Calculated properties

formula	case	method	remark	base-10 logarithm of the per-site net rate in s⁻¹ at 150 °C, assuming no competing reactions	base-10 logarithm of the per-site net rate in s⁻¹ at 250 °C, assuming no competing reactions	base-10 logarithm of the per-site net rate in s⁻¹ at 350 °C, assuming no competing reactions
bare (110) face of molybdenum	reaction [C4H9S]* + Mo(NMe2)4 → NMe2* + [C4H9S]Mo(NMe2)3 (Mo(NMe2)4 = tetrakis(dimethylamido)molybdenum) at a full inhibitor layer of butanethiol (bound by BuSH → C4H9S* + ½ H2; 5.9 per nm²), cell footprint 1.54 nm², gas pressure set to 10 Pa	transition-state theory on r2SCAN+rVV10	not checked against measurements; an inhibitor lifts off the surface, over an unknown barrier; from a constrained structure, not a true saddle; the final products' energy is unknown; with estimated vibrations	-83.5	-68.6	-58.4
bare TiN(100)	reaction Mo(PhEt)2 → C16H19Mo* + H* (by C-H scission, on the surface's metal atoms; Mo(PhEt)2 = bis(ethylbenzene)molybdenum) at a full inhibitor layer of pyridine (bound by pyridine → C5H4N* + ½ H2; 4.5 per nm²), 1.78 nm² cell, gas at 10 Pa	transition-state theory on rev-vdW-DF2//r2SCAN+rVV10	not checked against measurements; a structure isn't fully relaxed; its electronic state is in doubt; other bonds change too; the inhibitors move aside, over an unknown barrier; with estimated vibrations	-25.4	-20.9	-17.8
bare Ru(0001)	reaction HfCp(OMe)3 → Hf(C5H5)(OMe)2* + OMe* (HfCp(OMe)3 = (cyclopentadienyl)trimethoxohafnium) at a full inhibitor layer of butanethiol (bound by BuSH → C4H9S* + ½ H2; 5.7 per nm²), 1.57 nm² cell, gas at 10 Pa	transition-state theory on rev-vdW-DF2//r2SCAN+rVV10	not checked against measurements; a structure isn't fully relaxed; from a constrained structure, not a true saddle; the final products' energy is unknown; with estimated vibrations	-82.6	-67.8	-57.8
bare (110) face of tungsten	reaction [C6H5N]H* + HfCp2Cl2 → [C6H5N]Hf(C5H5)2Cl* + HCl (HfCp2Cl2 = dichlorobis(cyclopentadienyl)hafnium) at a full inhibitor layer of aniline (bound by aniline → C6H6N* + ½ H2; 2.0 per nm²), cell footprint 1.48 nm², gas pressure set to 10 Pa	transition-state theory on r2SCAN+rVV10	not checked against measurements; from a constrained structure, not a true saddle; with estimated vibrations	-1.1	-1.3	-1.3